Simulation summary

Ni6Sc2B (space group Fm-3m)
functional: DFT-r2SCAN
V/N: 12 Å³/atom

Al4CuMn3 (space group Pmmm)
functional: DFT-r2SCAN
V/N: 14 Å³/atom

Na4UHf3S8 (space group R-3m)
functional: DFT-r2SCAN
V/N: 20 Å³/atom

C12H7F4I2NO (space group P-1)
functional: r2SCAN+rVV10
V/N: 13 Å³/atom

Li4CeP2 (space group R-3m)
functional: DFT-r2SCAN
V/N: 17 Å³/atom

AuPd8Y3 (space group R3m)
functional: DFT-r2SCAN
V/N: 18 Å³/atom

RhPdCoS4 (space group Imma)
functional: DFT-r2SCAN
V/N: 16 Å³/atom

Cu10MgLa (space group Pmmm)
functional: DFT-r2SCAN
V/N: 15 Å³/atom

HoDy2Na3S6 (space group C2/m)
functional: DFT-r2SCAN
V/N: 22 Å³/atom

Zn3CoHf4 (space group P4/mmm)
functional: DFT-r2SCAN
V/N: 17 Å³/atom

Ca6Mg5Ag (space group Cmmm)
functional: DFT-r2SCAN
V/N: 30 Å³/atom

OsCa2Na2O6 (space group C2/m)
functional: DFT-r2SCAN
V/N: 14 Å³/atom